Simulation summary

| crystal | symmetry | method | result |
|---|---|---|---|
| AlMgY3 | No. 63 | DFT (r2SCAN) | shear modulus G 36.4 GPa; elastic modulus 88.6 GPa; Poisson ratio (ν) 0.22; mass per unit volume 3.92 g/cm³; modulus of hydrostatic compression 52.0 GPa; A_U 1.5 |
| MnRh2Zn | No. 225 | r2SCAN + spin-orbit coupling | magnetocrystalline anisotropy K 2.16 MJ/m³; MAE 0.73 meV per magnetic atom |
| Al4GdO12Pr3 | No. 155 | DFT (r2SCAN) | E above hull 7 meV atom⁻¹; mass per unit volume 6.86 g/cm³; M_tot (excl. Pr 4f) 7 μB per formula unit |
| Ca3Cu4Ni4 | No. 217 | DFT (r2SCAN) | ε″ (interband, 0.5 eV) 32; ε″ (interband, 0.75 eV) 72; ε″ (interband, 1 eV) 82; ε″ (interband, 1.25 eV) 39; ε″ (interband, 1.5 eV) 25; ε″ (interband, 2 eV) 16 |